First-principles data

| Compound | Space group | Case | Method | Remark | Result | experimental value |
|---|---|---|---|---|---|---|
| BeK2O2 | P21/c | N-on-O substitution (N_{O}) | the study of a defect (r2SCAN+rVV10, against HSE06's band edges) | - | E_f(defect) at EF = (EV + EC)/2 for the most favorable chemical potentials 2.60 eV | - |
| Pt2KP (001) | P4/nmm | - | DFT-r2SCAN | - | surface formation energy 0.4 J m-2 | - |
| Ir2Ca2Si (11-1) | C2/c | - | DFT-r2SCAN | - | surface formation energy 1.1 J m-2 | - |
| Ge grown at 900 °C and doped with Ga to 10^20.22 cm⁻³ | - | - | HSE (25% exact exchange in Si, 33% in Ge) defect energies with mass action | - | log10 of the hole concentration in cm⁻³ 20.22; supersaturation expressed as a chemical potential difference -0.381 eV | - |
| CuLa3GeSe7 | P63 | - | DFT-r2SCAN | - | calculated Eg 1.6 eV | band gap = 2.0 eV (hexagonal, approximate value) |
| Sn2Au2Cs (10-11) | P-3m1 | - | DFT-r2SCAN | perhaps lowered by a distortion | surface formation energy 0.4 J m-2 | - |
| SnNi3Te2 | P63/mmc | - | a learned potential, on slabs that it relaxed and DFT didn't | - | area-weighted surface energy of the Wulff shape (MLIP-relaxed slabs, no DFT relaxation) 0.93 J m-2; surface area share of the dominant form in the equilibrium morphology (slabs relaxed by ML potential, not DFT) 70 %; equilibrium morphology flatness from MLFF-optimised slabs without DFT re-optimisation 1; Wulff shape elongation (MLIP-relaxed slabs, no DFT relaxation) 1.07; sphericity Ψ of the Wulff construction from slabs optimized with a machine-learned interatomic potential and not with DFT 0.95 | - |
| GaAs:Zn,S ([Zn] = 10^20.7 cm⁻³, [S] = 10^17.3 cm⁻³) grown at 1000 °C with anion share 0.5 | - | - | r2SCAN | in holes, at the solubility limit | base-10 logarithm of the doping limit per cm³ 20.75 | - |
| ScK3Br6 | R-3 | - | r2SCAN+rVV10 | - | ΔHf -2.0 eV per atom | - |
| ScAu2Al | Fm-3m | (331) surface | r2SCAN+rVV10 | - | surface formation energy 1.4 J m-2 | - |
| Sr2CaTeO6 | C2/m | - | DFT-r2SCAN | - | ionisation energy of a hydrogen-like donor 56.98 meV; effective donor Bohr radius aD 9.2 Å; static permittivity εs in the screened Coulomb potential of a point charge 14.0 | - |
| (CH3)2NH/Si(100) (Ge–Si dimer site, strain ε = −3%) | - | - | Serenity (CCSD(T)-in-PBE projector embedding) | - | BE of the undissociated molecule 1.48 eV; barrier height for hydrogen transfer 1.07 eV; binding energy of the dissociated state 2.25 eV; stabilization of the dissociated state relative to the intact adsorbate 0.778 eV | - |